First-principles data

rev-vdW-DF2 predicts that Ti(N(CH3)2)2CpN adsorbed on N/Ti-terminated TiN(100) has a minimum adsorbate–surface Ti–N distance of 2.00 angstrom, a shortest bond between an Ti atom of the adsorbate and an Ti atom of the surface of 2.79 angstrom, a minimum adsorbate–surface N–Ti distance of 1.84 angstrom, a longest Ti–N bond in the adsorbed species of 2.27 angstrom, a d_C–N of the adsorbed species of 1.47 angstrom and a maximum C-C bond length within the adsorbate of 1.45 angstrom.